Relaxed structures from a DFT study of Fe on Si's site at the Si core of the basal 30° Shockley partial in SiC (P63mc)

They can include metastable forms and reference structures, such as a clean host or a free molecule. Learned potentials proposed many of the starting structures, and made any amorphous part.

The defect in the dipole's cell (C448FeSi447, charge +2, net moment 2 μB), relaxed in r2SCAN:
896
Lattice="19.1785 -20.1684 -0.681 18.2296 20.1684 0.7312 0 0 12.3107" pbc="T T T"
C 20.718 -0.31 0.024
Si 11.868 0.265 0.049
Si 17.145 0.312 0.037
Si 20.82 -2.2 0.141
C 15.397 -0.33 0.091
C 17.27 -17.957 0.185
Si 20.837 -17.332 0.191
C 20.887 -15.442 0.245
C 20.899 -5.351 0.246
Si 19.105 -4.729 0.233
C 19.057 -2.832 0.164
C 24.447 -2.787 0.198
Si 15.492 -2.219 0.196
Si 26.24 -2.168 0.238
C 15.553 -15.434 0.28
Si 19.116 -14.807 0.256
C 19.141 -12.913 0.288
C 24.502 -12.927 0.313
Si 15.588 -12.285 0.323
Si 20.927 -12.29 0.29
C 15.592 -10.404 0.324
C 20.933 -10.397 0.302
Si 17.37 -9.771 0.302
Si 22.714 -9.764 0.324
C 17.362 -7.879 0.286
C 22.707 -7.86 0.319
Si 15.582 -7.261 0.3
Si 20.918 -7.245 0.286
C 15.563 -5.376 0.274
Si 13.782 -4.756 0.313
Si 24.478 -4.703 0.283
C 13.743 -2.863 0.278
Si 10.25 -2.318 0.338
C 13.806 -12.904 0.362
C 10.257 -10.394 0.428
C 26.288 -10.404 0.384
Si 12.037 -9.773 0.376
Si 28.071 -9.774 0.449
C 12.033 -7.894 0.357
Si 10.253 -7.285 0.418
Si 26.285 -7.222 0.391
C 10.249 -5.414 0.422
C 26.283 -5.301 0.36
C 28.067 -7.856 0.474
Si 8.479 -4.785 0.496
Si 29.893 -4.708 0.534
C 8.486 -2.907 0.535
C 31.669 -5.347 0.589
C 29.929 -2.792 0.59
Si 4.998 -2.222 0.648
Si 8.667 0.247 0.591
C 3.219 -2.845 0.662
Si 31.751 -2.194 0.677
C 5.072 -0.328 0.746
C 31.855 -0.294 0.821
Si 3.325 0.312 0.773
Si 35.423 0.322 0.829
Si 30.125 0.377 0.897
C 3.425 2.203 0.87
Si 7.051 2.787 0.936
C 8.847 2.114 0.989
C 30.213 2.252 1.022
Si 33.747 2.849 0.954
C 7.09 4.685 0.994
Si 5.304 5.337 0.962
Si 7.112 7.857 1.039
Si 10.698 5.295 1.122
Si 32.024 5.38 1.066
C 10.69 7.211 1.123
Si 28.501 2.953 1.164
C 28.482 4.805 1.165
Si 26.706 5.422 1.249
C 26.708 7.292 1.235
Si 12.472 7.851 1.205
Si 28.487 7.907 1.173
C 12.464 9.754 1.214
Si 24.925 10.401 1.229
C 24.928 12.28 1.223
Si 12.472 12.919 1.244
C 24.983 2.265 1.335
C 12.498 4.684 1.259
C 23.179 4.757 1.33
Si 16.075 5.351 1.33
Si 21.396 5.38 1.348
C 16.052 7.247 1.284
C 21.383 7.267 1.313
Si 17.826 7.878 1.306
Si 23.151 7.9 1.288
C 17.817 9.766 1.292
C 23.149 9.776 1.267
Si 14.248 10.389 1.26
Si 19.595 10.401 1.293
C 14.252 12.292 1.278
C 19.603 12.293 1.299
Si 17.827 12.915 1.306
Si 23.158 12.91 1.269
C 17.851 14.805 1.335
C 23.174 14.791 1.299
Si 16.082 15.437 1.333
Si 21.41 15.431 1.334
C 14.342 2.189 1.426
C 19.707 2.217 1.436
Si 12.523 2.785 1.356
Si 17.914 2.839 1.432
Si 23.2 2.878 1.386
C 17.865 4.727 1.362
C 16.13 17.334 1.392
Si 17.924 17.963 1.411
Si 19.805 0.323 1.545
Si 25.059 0.387 1.498
C 18 19.859 1.489
C 18.062 -0.321 1.581
C 23.348 -0.297 1.554
Si 14.452 0.298 1.604
C 19.931 -17.959 1.715
Si 18.171 -17.326 1.732
C 16.396 -2.846 1.735
C 21.735 -2.821 1.702
Si 18.15 -2.21 1.691
Si 23.502 -2.186 1.706
C 12.664 -0.352 1.696
C 18.216 -15.439 1.789
Si 16.451 -14.802 1.819
Si 21.794 -14.815 1.794
C 21.819 -12.916 1.827
Si 18.254 -12.288 1.832
Si 23.607 -12.295 1.849
C 18.26 -10.401 1.839
Si 20.039 -9.768 1.838
C 14.695 -7.881 1.848
C 20.031 -7.871 1.826
Si 18.248 -7.253 1.818
C 18.227 -5.364 1.783
C 23.584 -5.331 1.822
Si 16.441 -4.739 1.795
Si 21.781 -4.72 1.78
C 27.2 -2.735 1.837
Si 12.828 -2.234 1.809
C 16.471 -12.912 1.852
Si 12.926 -12.273 1.912
C 12.927 -10.399 1.906
C 23.61 -10.396 1.869
Si 14.703 -9.77 1.866
Si 25.394 -9.765 1.913
C 25.388 -7.849 1.92
Si 12.913 -7.265 1.884
Si 23.598 -7.235 1.862
C 12.895 -5.38 1.868
Si 11.114 -4.758 1.944
Si 27.188 -4.677 1.911
Si 9.364 -9.773 1.975
C 9.362 -7.9 1.962
Si 7.589 -7.275 2.022
Si 28.967 -7.232 2.03
C 7.598 -5.401 2.045
C 28.974 -5.317 2.045
C 11.068 -2.832 1.952
Si 5.838 -4.75 2.104
Si 7.665 -2.259 2.116
Si 29.032 -2.179 2.129
Si 32.581 -4.725 2.152
C 5.876 -2.856 2.162
C 32.626 -2.822 2.214
Si 2.348 -2.209 2.212
C 7.826 -0.368 2.195
Si 34.432 -2.203 2.256
C 2.418 -0.314 2.289
Si 0.668 0.32 2.31
Si 6.026 0.287 2.275
C 29.193 -0.28 2.397
C 34.51 -0.306 2.352
Si 32.759 0.336 2.388
C 6.125 2.174 2.443
Si 4.345 2.82 2.426
C 32.846 2.221 2.488
C 4.394 4.713 2.485
Si 27.593 0.541 2.55
Si 9.781 2.726 2.619
Si 31.108 2.875 2.564
C 9.791 4.645 2.625
C 31.126 4.753 2.611
Si 8.001 5.308 2.558
C 8.008 7.221 2.584
C 27.594 2.342 2.703
Si 29.374 5.418 2.695
C 29.375 7.289 2.702
Si 9.793 7.847 2.652
C 9.787 9.755 2.678
Si 11.57 10.389 2.744
Si 25.824 2.936 2.847
C 25.823 4.793 2.807
Si 13.394 5.329 2.8
C 13.375 7.231 2.76
C 24.042 7.283 2.825
Si 15.153 7.866 2.811
Si 20.49 7.888 2.849
Si 25.815 7.907 2.781
C 15.143 9.76 2.806
C 20.485 9.772 2.831
C 25.815 9.776 2.76
Si 16.924 10.395 2.828
Si 22.26 10.405 2.811
C 11.569 12.301 2.768
C 16.93 12.292 2.84
C 22.267 12.291 2.811
Si 15.152 12.914 2.827
Si 20.495 12.916 2.838
C 11.608 2.135 2.898
C 22.351 2.232 2.944
C 15.191 4.714 2.87
C 20.526 4.738 2.9
Si 18.741 5.364 2.894
Si 24.045 5.405 2.854
C 18.72 7.256 2.852
C 15.175 14.809 2.856
C 20.516 14.802 2.868
Si 18.749 15.435 2.884
C 18.793 17.33 2.939
C 26.043 -0.258 3.048
C 17.039 2.206 2.981
Si 15.238 2.824 2.953
Si 20.567 2.852 2.962
C 15.406 -0.334 3.135
C 20.699 -0.312 3.103
Si 17.149 0.311 3.095
Si 22.435 0.341 3.072
C 19.052 -2.834 3.244
Si 20.813 -2.201 3.222
C 17.269 -17.956 3.261
Si 20.839 -17.332 3.266
C 20.888 -15.442 3.323
Si 19.117 -14.807 3.333
C 15.564 -5.376 3.348
C 20.897 -5.353 3.325
Si 19.103 -4.73 3.312
C 13.744 -2.867 3.334
C 24.446 -2.791 3.276
Si 15.492 -2.223 3.261
Si 26.227 -2.151 3.311
Si 11.792 0.254 3.297
C 15.553 -15.433 3.357
C 13.807 -12.902 3.44
C 19.141 -12.913 3.366
C 24.5 -12.924 3.39
Si 15.588 -12.285 3.399
Si 20.927 -12.29 3.367
C 15.593 -10.403 3.399
C 20.932 -10.397 3.38
Si 17.37 -9.771 3.379
Si 22.714 -9.766 3.401
C 12.033 -7.893 3.434
C 17.363 -7.879 3.362
C 22.706 -7.862 3.396
Si 15.583 -7.261 3.377
Si 20.918 -7.246 3.364
C 26.281 -5.304 3.439
Si 13.783 -4.758 3.386
Si 24.475 -4.7 3.363
C 10.257 -10.391 3.505
C 26.288 -10.404 3.461
Si 12.037 -9.773 3.452
Si 28.071 -9.773 3.527
Si 10.253 -7.286 3.486
Si 26.284 -7.222 3.47
C 10.248 -5.417 3.492
C 28.067 -7.856 3.551
Si 8.476 -4.79 3.584
Si 29.893 -4.704 3.618
C 8.475 -2.917 3.646
Si 10.229 -2.317 3.598
C 31.669 -5.347 3.667
C 3.219 -2.844 3.733
C 29.926 -2.794 3.675
Si 5 -2.221 3.717
Si 31.745 -2.192 3.759
C 5.082 -0.327 3.79
Si 3.33 0.312 3.83
Si 8.594 0.262 3.841
C 31.835 -0.292 3.905
Si 35.422 0.323 3.904
C 3.428 2.202 3.944
Si 30.094 0.368 3.997
Si 7.037 2.802 4.021
Si 33.747 2.851 4.031
Si 5.301 5.342 4.041
C 8.812 2.138 4.085
C 30.197 2.246 4.096
C 7.082 4.695 4.074
Si 32.024 5.382 4.144
Si 7.112 7.857 4.117
C 10.219 -0.507 4.161
Si 28.476 2.935 4.242
C 28.479 4.797 4.24
Si 10.7 5.295 4.196
C 10.691 7.211 4.199
C 12.503 4.688 4.33
Si 26.707 5.423 4.327
C 26.708 7.295 4.313
Si 12.473 7.851 4.283
Si 28.486 7.91 4.251
C 12.465 9.753 4.292
C 23.149 9.777 4.345
Si 14.248 10.389 4.338
Si 24.925 10.402 4.306
C 24.929 12.281 4.3
Si 12.472 12.92 4.322
Si 23.158 12.91 4.345
C 24.989 2.262 4.405
Si 12.537 2.795 4.427
C 17.864 4.725 4.441
C 23.179 4.756 4.407
Si 16.073 5.349 4.408
Si 21.398 5.379 4.426
C 16.051 7.246 4.362
C 21.383 7.267 4.39
Si 17.826 7.878 4.384
Si 23.15 7.902 4.366
C 17.817 9.766 4.37
Si 19.595 10.401 4.371
C 14.252 12.292 4.356
C 19.602 12.293 4.377
Si 17.827 12.915 4.384
C 17.851 14.805 4.413
C 23.174 14.792 4.372
Si 16.082 15.437 4.41
Si 21.41 15.432 4.41
Si 25.083 0.376 4.546
C 14.359 2.191 4.498
C 19.703 2.215 4.516
Si 17.911 2.837 4.512
Si 23.21 2.874 4.462
C 16.129 17.334 4.467
Si 17.923 17.963 4.487
C 23.354 -0.29 4.609
Si 19.793 0.321 4.627
C 17.998 19.859 4.566
C 18.043 -0.321 4.662
Si 14.538 0.298 4.667
C 19.934 -17.96 4.791
Si 18.172 -17.327 4.809
C 16.384 -2.843 4.814
C 21.733 -2.821 4.778
Si 18.142 -2.21 4.77
Si 23.498 -2.18 4.777
C 12.849 -0.367 4.754
C 18.216 -15.439 4.866
Si 16.451 -14.801 4.896
Si 21.791 -14.811 4.873
C 16.471 -12.911 4.93
C 21.817 -12.913 4.905
Si 18.254 -12.288 4.91
Si 23.607 -12.295 4.928
C 18.26 -10.401 4.917
C 23.61 -10.396 4.947
Si 14.708 -9.775 4.944
Si 20.039 -9.768 4.916
C 14.706 -7.894 4.925
C 20.03 -7.871 4.904
Si 18.246 -7.253 4.896
Si 23.597 -7.236 4.94
C 12.928 -5.419 4.946
C 18.223 -5.364 4.861
C 23.582 -5.336 4.899
Si 16.436 -4.738 4.873
Si 21.781 -4.72 4.857
C 27.194 -2.736 4.907
Si 12.874 -2.261 4.883
Si 12.925 -12.271 4.989
C 12.928 -10.397 4.984
Si 25.394 -9.765 4.992
C 9.365 -7.892 5.041
C 25.388 -7.849 4.998
Si 12.93 -7.285 4.962
Si 11.154 -4.838 5.019
Si 27.188 -4.671 4.987
C 11.168 -3.009 5.021
Si 9.366 -9.769 5.054
Si 7.588 -7.277 5.101
Si 28.966 -7.231 5.108
C 7.59 -5.406 5.125
C 28.973 -5.32 5.123
Si 5.828 -4.756 5.182
Si 32.584 -4.726 5.228
C 5.843 -2.87 5.241
Si 7.602 -2.251 5.198
Si 29.019 -2.156 5.213
C 32.632 -2.825 5.288
Si 2.355 -2.209 5.289
Si 34.434 -2.202 5.331
C 7.615 -0.358 5.295
C 2.436 -0.313 5.365
C 34.518 -0.306 5.424
Si 0.676 0.318 5.385
Si 5.929 0.303 5.366
C 29.149 -0.26 5.493
Si 32.77 0.335 5.453
C 6.101 2.188 5.523
Si 4.334 2.831 5.507
C 32.845 2.222 5.56
Si 31.102 2.872 5.633
C 4.388 4.721 5.563
Si 8.003 5.309 5.635
Si 9.799 2.739 5.687
C 9.797 4.652 5.702
C 31.125 4.753 5.685
C 8.008 7.221 5.661
Si 9.793 7.846 5.729
C 27.584 2.37 5.778
Si 29.374 5.424 5.762
C 13.374 7.229 5.839
C 29.376 7.294 5.776
C 9.787 9.755 5.755
C 25.816 9.779 5.837
Si 11.57 10.389 5.821
C 11.569 12.3 5.846
C 10.245 -0.516 5.9
Si 25.831 2.937 5.912
C 25.819 4.799 5.884
Si 13.392 5.325 5.881
Si 24.046 5.407 5.93
C 18.721 7.256 5.93
C 24.041 7.286 5.902
Si 15.153 7.865 5.889
Si 20.491 7.888 5.927
Si 25.815 7.91 5.857
C 15.143 9.759 5.883
C 20.486 9.772 5.908
Si 16.924 10.394 5.906
Si 22.261 10.405 5.889
C 16.931 12.292 5.918
C 22.268 12.292 5.889
Si 15.153 12.913 5.905
Si 20.495 12.916 5.916
C 15.177 14.808 5.933
C 20.517 14.803 5.945
C 11.639 2.154 5.957
C 22.358 2.23 6.02
Si 15.234 2.823 6.035
Si 20.572 2.851 6.039
C 15.19 4.713 5.951
C 20.527 4.737 5.977
Si 18.742 5.363 5.971
Si 18.751 15.436 5.961
C 18.796 17.332 6.016
C 25.946 -0.288 6.069
Si 22.448 0.338 6.135
Si 27.584 0.553 6.139
C 17.037 2.206 6.064
C 15.398 -0.33 6.248
C 20.707 -0.312 6.179
Si 11.869 0.265 6.204
Si 17.146 0.312 6.194
C 17.27 -17.957 6.337
Si 20.837 -17.332 6.346
C 19.053 -2.834 6.32
Si 20.814 -2.202 6.297
C 15.552 -15.433 6.434
C 20.887 -15.442 6.401
Si 19.116 -14.807 6.411
C 19.141 -12.913 6.444
Si 20.927 -12.29 6.445
C 17.363 -7.879 6.441
Si 20.918 -7.246 6.442
C 15.563 -5.375 6.429
C 20.897 -5.353 6.402
Si 19.104 -4.73 6.389
Si 24.471 -4.703 6.439
C 13.744 -2.863 6.433
C 24.431 -2.802 6.35
Si 15.492 -2.219 6.352
Si 26.204 -2.147 6.365
C 13.805 -12.903 6.517
C 24.502 -12.927 6.468
Si 15.587 -12.285 6.478
C 15.593 -10.403 6.48
C 20.932 -10.398 6.458
C 26.288 -10.404 6.539
Si 12.037 -9.773 6.531
Si 17.37 -9.771 6.457
Si 22.714 -9.765 6.479
C 12.033 -7.893 6.512
C 22.706 -7.861 6.475
Si 15.583 -7.26 6.455
Si 26.284 -7.219 6.548
C 26.28 -5.302 6.517
Si 13.782 -4.756 6.469
Si 10.25 -2.318 6.493
C 10.258 -10.393 6.583
Si 28.071 -9.773 6.604
C 28.067 -7.856 6.629
Si 10.253 -7.285 6.573
C 10.249 -5.414 6.577
C 31.672 -5.35 6.744
Si 8.479 -4.785 6.651
Si 29.897 -4.705 6.69
C 8.486 -2.907 6.69
C 29.938 -2.801 6.744
Si 8.667 0.247 6.747
C 3.218 -2.844 6.817
Si 4.998 -2.222 6.803
Si 31.756 -2.194 6.831
C 5.072 -0.328 6.901
Si 3.325 0.312 6.928
C 31.878 -0.297 6.973
Si 30.149 0.349 7.043
Si 35.424 0.323 6.978
C 3.424 2.203 7.025
C 8.847 2.114 7.144
Si 7.051 2.787 7.092
Si 33.746 2.85 7.104
C 7.09 4.685 7.15
Si 5.304 5.337 7.118
C 30.202 2.244 7.169
Si 32.022 5.381 7.218
Si 7.112 7.858 7.195
Si 28.484 2.977 7.291
C 28.489 4.826 7.317
Si 10.698 5.295 7.277
C 10.69 7.211 7.278
Si 28.487 7.907 7.328
C 12.498 4.683 7.415
Si 26.709 5.427 7.399
C 16.052 7.246 7.44
C 26.708 7.298 7.39
Si 12.472 7.851 7.361
Si 23.151 7.901 7.443
C 12.464 9.754 7.369
C 17.818 9.766 7.448
C 23.149 9.777 7.423
Si 14.248 10.388 7.415
Si 19.595 10.401 7.448
Si 24.925 10.401 7.385
C 14.253 12.291 7.434
C 24.928 12.28 7.379
Si 12.473 12.919 7.399
Si 23.158 12.91 7.425
C 24.998 2.252 7.482
Si 12.523 2.785 7.511
Si 23.219 2.871 7.537
C 17.866 4.726 7.518
C 23.182 4.754 7.484
Si 16.075 5.35 7.486
Si 21.4 5.377 7.503
C 21.383 7.266 7.468
Si 17.826 7.878 7.461
C 19.603 12.293 7.454
Si 17.827 12.915 7.461
C 17.852 14.805 7.49
C 23.173 14.792 7.455
Si 16.082 15.437 7.487
Si 21.41 15.431 7.49
C 16.13 17.334 7.544
Si 25.069 0.355 7.611
C 14.342 2.189 7.581
C 19.708 2.216 7.593
Si 17.915 2.839 7.589
Si 17.923 17.963 7.564
C 18 19.859 7.641
C 18.065 -0.322 7.74
C 23.346 -0.298 7.7
Si 19.809 0.322 7.703
Si 18.151 -2.211 7.848
Si 14.452 0.298 7.76
C 19.93 -17.959 7.87
Si 18.17 -17.327 7.887
C 18.215 -15.439 7.944
Si 21.794 -14.815 7.949
C 18.227 -5.364 7.94
Si 21.78 -4.721 7.935
C 16.396 -2.846 7.892
C 21.731 -2.823 7.858
Si 23.498 -2.186 7.854
C 12.665 -0.352 7.852
Si 16.45 -14.803 7.974
C 16.471 -12.913 8.007
C 21.819 -12.916 7.982
Si 18.254 -12.288 7.988
Si 23.607 -12.295 8.005
C 18.26 -10.401 7.995
C 23.61 -10.396 8.024
Si 14.703 -9.77 8.022
Si 20.039 -9.768 7.994
C 14.695 -7.881 8.003
C 20.031 -7.871 7.982
Si 12.913 -7.265 8.039
Si 18.248 -7.253 7.974
Si 23.597 -7.235 8.018
C 12.895 -5.38 8.024
C 23.582 -5.335 7.979
Si 16.441 -4.739 7.951
C 27.207 -2.721 7.977
Si 12.829 -2.234 7.965
Si 12.926 -12.273 8.068
C 12.927 -10.399 8.061
Si 9.364 -9.774 8.131
Si 25.394 -9.764 8.069
C 9.362 -7.9 8.118
C 25.388 -7.849 8.076
Si 11.114 -4.758 8.1
Si 27.192 -4.663 8.059
C 11.068 -2.833 8.107
Si 7.589 -7.275 8.178
Si 28.966 -7.231 8.184
C 7.598 -5.401 8.2
C 28.975 -5.319 8.199
Si 5.838 -4.75 8.259
Si 32.584 -4.727 8.305
C 5.875 -2.856 8.317
Si 7.665 -2.259 8.272
Si 29.053 -2.168 8.28
C 7.826 -0.368 8.35
C 32.632 -2.826 8.368
Si 2.348 -2.209 8.367
Si 34.436 -2.203 8.41
C 2.417 -0.314 8.444
Si 6.025 0.287 8.431
C 34.526 -0.307 8.507
Si 0.667 0.319 8.465
Si 32.779 0.333 8.53
Si 27.641 0.547 8.51
C 29.28 -0.295 8.584
C 6.125 2.174 8.598
C 32.851 2.22 8.638
Si 4.345 2.82 8.582
C 4.394 4.713 8.64
Si 31.109 2.871 8.702
Si 8.001 5.308 8.713
C 8.008 7.221 8.739
Si 9.78 2.726 8.775
C 9.791 4.645 8.78
C 31.127 4.752 8.763
Si 29.376 5.42 8.843
Si 9.793 7.847 8.807
C 9.787 9.755 8.833
C 27.62 2.365 8.853
C 13.375 7.231 8.915
C 29.376 7.292 8.861
Si 25.816 7.907 8.935
C 25.816 9.776 8.916
Si 11.57 10.389 8.899
C 11.569 12.3 8.923
Si 25.852 2.928 8.98
C 15.191 4.713 9.025
C 25.827 4.792 8.957
Si 13.394 5.329 8.956
Si 18.742 5.363 9.049
Si 24.051 5.403 9.004
C 18.721 7.256 9.008
C 24.043 7.282 8.98
Si 15.153 7.866 8.966
Si 20.491 7.888 9.004
C 15.144 9.759 8.961
C 20.485 9.771 8.986
Si 16.925 10.394 8.984
Si 22.261 10.404 8.966
C 16.931 12.292 8.995
C 22.267 12.291 8.967
Si 15.153 12.913 8.982
Si 20.495 12.916 8.993
C 15.178 14.808 9.011
C 20.516 14.802 9.023
Si 18.749 15.436 9.039
C 11.607 2.135 9.053
C 17.039 2.206 9.137
C 22.361 2.23 9.097
Si 15.238 2.824 9.109
Si 20.573 2.851 9.117
C 20.528 4.736 9.055
C 18.792 17.33 9.094
C 26.065 -0.247 9.168
Si 22.456 0.34 9.219
C 15.407 -0.334 9.292
C 20.713 -0.311 9.267
Si 17.15 0.311 9.252
C 17.27 -17.957 9.417
Si 20.838 -17.333 9.422
C 19.055 -2.833 9.401
C 24.452 -2.788 9.425
Si 15.492 -2.223 9.417
Si 20.817 -2.201 9.377
Si 26.233 -2.126 9.439
C 15.553 -15.434 9.513
C 20.888 -15.442 9.478
Si 19.116 -14.808 9.488
C 19.141 -12.913 9.521
C 24.5 -12.924 9.546
Si 20.927 -12.29 9.522
C 20.932 -10.397 9.535
Si 17.37 -9.771 9.534
C 17.363 -7.879 9.518
Si 15.583 -7.261 9.533
Si 20.918 -7.246 9.52
C 15.564 -5.376 9.504
C 20.898 -5.352 9.482
Si 13.783 -4.758 9.541
Si 19.104 -4.729 9.468
Si 24.479 -4.695 9.513
C 13.744 -2.867 9.49
Si 11.792 0.254 9.453
C 13.806 -12.904 9.596
Si 15.588 -12.286 9.554
C 15.593 -10.404 9.555
C 26.288 -10.404 9.617
Si 12.037 -9.774 9.607
Si 22.714 -9.765 9.557
C 12.033 -7.894 9.59
C 22.707 -7.861 9.553
Si 10.253 -7.286 9.641
Si 26.286 -7.219 9.623
C 10.248 -5.417 9.648
C 26.283 -5.3 9.59
C 10.257 -10.393 9.662
Si 28.071 -9.773 9.682
C 28.067 -7.856 9.706
Si 8.476 -4.79 9.74
C 31.673 -5.351 9.822
Si 29.896 -4.713 9.768
C 8.474 -2.918 9.801
C 29.939 -2.808 9.827
Si 10.229 -2.317 9.754
C 3.219 -2.844 9.889
Si 5 -2.221 9.872
Si 31.759 -2.195 9.913
C 5.081 -0.327 9.945
Si 3.329 0.312 9.986
Si 8.594 0.262 9.996
C 31.886 -0.299 10.064
Si 35.425 0.322 10.062
Si 30.153 0.358 10.096
C 3.427 2.202 10.1
C 8.812 2.138 10.24
C 30.222 2.24 10.248
Si 7.036 2.802 10.177
Si 33.747 2.849 10.184
C 7.082 4.695 10.229
Si 5.3 5.342 10.196
C 10.219 -0.507 10.316
Si 28.502 2.926 10.348
Si 32.024 5.379 10.296
Si 7.112 7.857 10.272
C 28.486 4.794 10.404
Si 10.699 5.295 10.351
C 10.691 7.211 10.354
Si 12.473 7.851 10.438
Si 28.487 7.907 10.408
C 12.465 9.753 10.447
C 12.503 4.688 10.486
Si 26.711 5.416 10.475
C 16.052 7.245 10.518
C 21.384 7.266 10.546
C 26.71 7.289 10.468
Si 17.826 7.877 10.539
Si 23.152 7.9 10.519
C 17.817 9.766 10.525
C 23.15 9.776 10.501
Si 14.249 10.388 10.493
Si 19.595 10.4 10.526
Si 24.926 10.402 10.461
C 14.253 12.291 10.511
C 19.603 12.293 10.532
C 24.929 12.281 10.456
Si 12.474 12.918 10.476
Si 17.827 12.915 10.539
Si 23.158 12.91 10.501
C 23.174 14.792 10.528
C 25.002 2.271 10.554
Si 12.536 2.796 10.582
Si 23.215 2.875 10.612
C 17.864 4.725 10.596
C 23.182 4.755 10.561
Si 16.074 5.349 10.563
Si 21.399 5.378 10.581
C 17.852 14.805 10.569
Si 16.082 15.436 10.566
Si 21.41 15.432 10.565
C 16.13 17.334 10.624
Si 17.924 17.963 10.644
Si 25.14 0.396 10.666
C 14.358 2.191 10.653
C 19.705 2.216 10.67
Si 17.912 2.837 10.667
C 18.001 19.858 10.724
C 18.047 -0.32 10.819
C 23.397 -0.287 10.778
Si 14.537 0.298 10.822
Si 19.799 0.322 10.782
C 19.933 -17.96 10.948
C 21.744 -2.816 10.935
Si 18.144 -2.209 10.925
Si 23.514 -2.178 10.928
C 12.848 -0.367 10.909
Si 18.172 -17.328 10.965
C 18.216 -15.44 11.022
Si 21.791 -14.811 11.028
C 18.224 -5.363 11.017
Si 16.436 -4.738 11.029
Si 21.785 -4.717 11.012
C 16.386 -2.842 10.97
Si 12.874 -2.261 11.038
Si 16.451 -14.803 11.052
C 16.471 -12.912 11.085
C 21.817 -12.913 11.06
Si 12.926 -12.273 11.145
Si 18.254 -12.288 11.065
Si 23.607 -12.295 11.083
C 12.927 -10.399 11.139
C 18.26 -10.401 11.072
C 23.61 -10.396 11.103
Si 14.708 -9.776 11.099
Si 20.039 -9.768 11.072
Si 25.394 -9.764 11.146
C 14.705 -7.894 11.081
C 20.03 -7.871 11.06
Si 12.93 -7.286 11.117
Si 18.246 -7.253 11.051
Si 23.599 -7.234 11.095
C 12.928 -5.419 11.101
C 23.587 -5.33 11.054
Si 27.188 -4.673 11.136
C 27.197 -2.727 11.061
Si 9.365 -9.77 11.209
C 9.365 -7.892 11.196
C 25.389 -7.848 11.153
Si 11.154 -4.838 11.174
C 11.168 -3.009 11.176
Si 7.588 -7.277 11.257
Si 28.966 -7.234 11.262
C 7.59 -5.406 11.28
C 28.973 -5.321 11.277
Si 5.828 -4.756 11.338
Si 29.027 -2.184 11.346
Si 32.584 -4.727 11.384
C 5.843 -2.87 11.396
C 32.632 -2.827 11.449
Si 7.602 -2.251 11.353
Si 2.355 -2.209 11.445
Si 34.436 -2.204 11.49
C 7.614 -0.358 11.45
C 2.436 -0.313 11.521
Si 0.676 0.318 11.543
Si 5.929 0.303 11.522
C 29.243 -0.274 11.62
C 34.524 -0.307 11.589
Si 32.779 0.334 11.614
C 6.101 2.188 11.678
C 32.851 2.22 11.72
Si 4.334 2.831 11.662
C 4.388 4.721 11.718
Si 9.799 2.739 11.842
Si 31.112 2.872 11.784
C 31.128 4.751 11.843
Si 8.003 5.309 11.79
C 8.008 7.221 11.817
C 27.605 2.373 11.942
C 9.797 4.652 11.857
Si 29.376 5.417 11.921
C 29.376 7.288 11.936
Si 9.793 7.846 11.885
C 9.787 9.755 11.911
Fe 27.617 0.536 12.036
C 25.828 4.787 12.04
Si 13.392 5.325 12.037
C 13.374 7.229 11.994
Si 15.153 7.865 12.044
Si 25.817 7.907 12.012
C 15.143 9.759 12.039
C 25.816 9.777 11.993
Si 11.57 10.389 11.976
Si 22.261 10.405 12.043
C 11.569 12.3 12.001
C 22.268 12.292 12.044
C 10.245 -0.516 12.055
C 11.638 2.154 12.112
Si 25.807 2.927 12.073
C 15.19 4.713 12.106
C 20.528 4.737 12.132
Si 18.742 5.363 12.126
Si 24.043 5.403 12.085
C 18.721 7.256 12.085
C 24.044 7.281 12.058
Si 20.491 7.888 12.082
C 20.486 9.772 12.064
Si 16.924 10.394 12.061
C 16.931 12.291 12.073
Si 15.153 12.913 12.06
Si 20.495 12.916 12.071
C 15.177 14.808 12.089
C 20.517 14.803 12.101
Si 18.751 15.436 12.117
C 17.036 2.206 12.218
C 22.361 2.232 12.173
Si 15.234 2.823 12.19
Si 20.571 2.851 12.193
C 18.796 17.331 12.173
C 25.968 -0.269 12.307
Si 22.462 0.342 12.29
